Simulation summary

We ran PBEsol on HSE06 geometries on the B_C-N_C associate in C in Fd-3m (charge -1, spin 1/2, about Cs symmetry, nucleus: C with 4 C at 1.48 to 1.55 Å, 1.48 Å from the atom with the most spin) and found that its carbon-13 contact hyperfine coupling is -10.7 MHz, its dipolar ¹³C hyperfine coupling constant T (A∥ = a_iso + 2T) is 0.96 MHz and its local spin population from Voronoi analysis is 0.004 electrons.
We ran PBEsol on HSE06 geometries on the Cl_C-Ga_Si associate in 4H-SiC in P63mc (4H polytype, charge -1, spin 1/2, on the hexagonal site of C and the hexagonal site of Si, about C1 symmetry, nucleus: C with 4 Si at 1.87 to 1.90 Å, 4.38 Å from the atom with the most spin) and found that its carbon-13 contact hyperfine coupling is 24.6 MHz, its dipolar ¹³C hyperfine coupling constant T (A∥ = a_iso + 2T) is 1.23 MHz and its local spin population from Voronoi analysis is 0.015 electrons.
We ran HSE06 on the C_O-S_O associate in monoclinic Ga2O3 (charge +1, spin 1/2, on the O site with 3 Ga at a mean 1.91 Å and the O site with 3 Ga at a mean 1.91 Å, about C1 symmetry, nucleus: C with 1 S at 1.75 Å and 2 Ga at 1.94 to 2.02 Å, part of the defect and with the most spin) (remark: this charge is never the stable one) and found that its carbon-13 contact hyperfine coupling is 80.6 MHz, its dipolar ¹³C hyperfine coupling constant T (A∥ = a_iso + 2T) is 60.3 MHz, its local spin population from Voronoi analysis is 0.654 electrons, its net s-electron spin within the atom's projector augmented-wave sphere is 0.023 electrons and its integrated p spin density inside the atomic PAW sphere is 0.334 electrons.
We ran DD-PBE0 on HSE06 geometries on the C_O-C_O associate in sapphire (Al2O3) (charge 0, spin 1, about C1 symmetry, nucleus: C with 1 C at 1.43 Å and 3 Al at 1.97 to 2.05 Å, part of the defect, 1.43 Å from the atom with the most spin) and found that its carbon-13 contact hyperfine coupling is 4.02 MHz, its dipolar ¹³C hyperfine coupling constant T (A∥ = a_iso + 2T) is -14.9 MHz and its local spin population from Voronoi analysis is 0.601 electrons.